Compound; Symmetry; Case; Method; Remark; Energy of substitution [eV]
BiSbSeTe2; -; I(Te) defect (site 2 of 4) in a sheet, 1 of 8 replaced; PET-OMat-S (machine-learned potential); -; 0.09
Sc2LaAlO6; R3; Ga substituting for Al, 1 in 4; DFT (PBE); -; 2.73
niobium carbide; I4/mmm; B(C) defect, doped at 1 in 16, biaxially strained by +1.6% in the (001) plane; vdW-DF-C09; doubtful: it includes the strain energy of another functional's geometry; 0.09
aluminum nitride; -; Si(N) defect, 1 of 18 replaced; DFT (PBEsol); doubtful: it includes the strain energy of another functional's geometry; 8.34
beta-Si3N4; P63/m; Ga substituting for Si, 1 in 12; r2SCAN meta-GGA; -; 3.76
Co3NiSi8; P-1; Al substituting for Si (next to 2 Co and 2 Ni), 1 in 24; DFT-LDA; doubtful: it includes the strain energy of another functional's geometry; -0.01
rubidium bromide; Immm; Ba(Rb) defect, doped at 1 in 16, biaxially strained by +3% in the (110) plane; SevenNet-0+D3(BJ) (machine-learned potential); -; -1.41
Chevrel-phase Mo6InSe8; R-3; B(Se) defect (3-fold site), 1 of 16 replaced; SevenNet-l3i5 (machine-learned potential); -; 2.21
Li2TaNbO6; R3; Na(Li) defect (site 1 of 2), 1 of 8 replaced; PW91; doubtful: it includes the strain energy of another functional's geometry; 0.66
Ni4GeSi3; R3; Sb(Ge) defect, 1 of 4 replaced; DFT (PBEsol); -; 1.61
K3B2Nb3O12; P31m; Ba substituting for K, 1 in 6; DFT (PBEsol); doubtful: two programs disagree under PBEsol; -2.00
In3Al3P2Sb4; P3m1; Se(P) defect (next to 4 In), 1 of 6 replaced; DFT (PBE); -; -0.11
tetragonal gamma-lithium aluminate; -; Na(Li) defect, 1 of 8 replaced; rev-vdW-DF2; doubtful: it includes the strain energy of another functional's geometry; 1.04
corundum-type chromia; -; Zn(Cr) defect, 1 of 16 replaced; DFT (PBEsol); -; 1.81
WTi3C4; R-3m; Hf(Ti) defect (site 2 of 2), 1 of 12 replaced; PET-OMAD-S (machine-learned potential); -; 0.17
BaIr2P2; I4/mmm; Ca(Ba) defect, 1 of 5 replaced; r²SCAN+rVV10; doubtful: it includes the strain energy of another functional's geometry; 0.94
Ga4AsN3; P-43m; Al(Ga) defect, 1 of 16 replaced; DFT (PBEsol); -; -1.26
vacancy-ordered double perovskite Rb2SnBr6; Fm-3m; K substituting for Rb, 1 in 8; optB88-vdW; doubtful: it includes the strain energy of another functional's geometry; 0.23
InAlPAs; R3m; Zn(In) defect, 1 of 7 replaced; PET-OMat-S (machine-learned potential); -; 0.03
Zr3VC4; Pm-3m; Ta(V) defect, 1 of 4 replaced; optB88-vdW; doubtful: it includes the strain energy of another functional's geometry; -1.58
Cd3GeS4; R3m; In(Ge) defect, 1 of 4 replaced; DFT (PBEsol); -; -0.47
Cd3TeS2; Cm; Sb(Te) defect, 1 of 6 replaced; DFT (PBEsol); doubtful; 1.89
Ti2AlN MAX phase; -; Sn(Ti) defect, 1 of 16 replaced; RPBE; doubtful: it includes the strain energy of another functional's geometry; 4.11
Mg3Zn2O5; R-3m; Al substituting for Zn, 1 in 8; r2SCAN meta-GGA; -; -1.17